GGA-PBE run on Ga2AlN3 [No. 146] finished: softest optical mode frequency at q = 0 (negative if unstable) = 152.9 cm^-1, ε_∞ (isotropic average) = 5.434
GGA-PBEsol run on LiBiSe2 [No. 160] finished: mean atomic volume = 30 Å^3/atom
SevenNet-0 (machine-learned potential) run on CaPbTi2O6 [No. 25] (remark: without LO-TO splitting) finished: top zone-centre optical mode = 768 cm^-1
GGA-PBE run on IrPtCuAl3 [No. 47] finished: electronic DOS in a window of about ±0.2 eV centered on the Fermi energy = 0.343 states/eV per atom
GGA-PBE run on PdNi3 [No. 225], at 12 GPa finished: calculated E_g = 0.0 eV
GFN1-xTB (tight binding) run on ZrSi7C8 [No. 156] finished: harmonic average of the effective mass of holes over crystal directions = 1.455 m_0
DFT-LDA run on Bi3Te2Se [No. 156], +1% biaxial strain in the (0001) plane finished: mean atomic volume = 32 Å^3/atom
AM05 run on MnCo3Ni [No. 160], at 4 GPa finished: magnetization M = 0.7 μ_B/atom
PET-MAD-S 1.6 (machine-learned potential) run on MgZn2O3 [No. 119], +1% biaxial strain in the (100) plane finished: strain energy = 1.628 meV per atom, mean biaxial stress (tension positive) = 2.260 GPa
MACE-MPA-0 (machine-learned potential) run on TiOHCl [No. 25], -1.6% biaxial strain in the (001) plane finished: strain energy = 2.652 meV per atom, mean biaxial stress (tension positive) = -2.171 GPa
revPBE run on SiGeO4 [No. 65] finished: calculated E_g = 2.1 eV
PET-OMAD-S (machine-learned potential) run on Sn3C2Ge [No. 119] finished: stiffness matrix element C44 = 62.91 GPa, ν_H = 0.287, empirical-model Hv = 6.952 GPa, speed of sound (longitudinal, polycrystalline) = 4.896 km s⁻¹, polycrystalline shear wave velocity = 2.678 km s⁻¹, Debye temperature derived from elastic moduli = 330.2 K